Q: What does BEEF-vdW give for a nanosheet of CrGe2F6 (P-1) (2 layers thick)?
A: The electron affinity is 3.16 eV.

Task: estimate the HLE17 result for a nanosheet of ZrTeS4.
Answer: electron affinity 6.20 eV

Task: estimate the HSE06 result for the (001) surface of TiBaS4 (C2/c) (8.3 Å thin film).
Answer: electron affinity 3.38 eV

Task: estimate the HSE06 result for the (010) surface of Zn3Sr2O5 (Immm) (8.4 Å thin film).
Answer: electron affinity 2.34 eV

Task: estimate the HISS result for the (001) surface of Cu2LiKCl4 (I222) (12.0 Å thin film).
Answer: electron affinity 2.27 eV

Q: What does PBEsol+D3(BJ) give for a nanosheet of In2TeSe (P-3m1) (number of layers: 1) (remark: doubtful)?
A: The electron affinity is 4.29 eV.

Task: estimate the optPBE-vdW result for the (11-20) surface of Cu2ScYO4 (P-3m1) (6.7 Å thin film).
Answer: electron affinity 2.41 eV

Task: estimate the HSE06+D3(BJ) result for a nanosheet of 2H-VSe2 (number of layers: 1).
Answer: electron affinity 5.39 eV

Q: What does r²SCAN+D3(BJ)+SOC give for the (010) surface of AlGa5N3Sb3 (Cm) (5.6 Å thin film)?
A: The electron affinity is 4.21 eV.

Task: estimate the HSE06 result for the (100) surface of ZnCd4S5 (Imm2) (6.1 Å thin film).
Answer: electron affinity 3.65 eV

Q: What does SCAN+rVV10 give for the (11-20) surface of Bi2CaO6 (P-31m) (8.3 Å thin film)?
A: The electron affinity is 6.28 eV.

Q: What does HSEsol give for the (010) surface of Zn2MgS2Se (Imm2) (11.8 Å thin film)?
A: The electron affinity is 3.48 eV.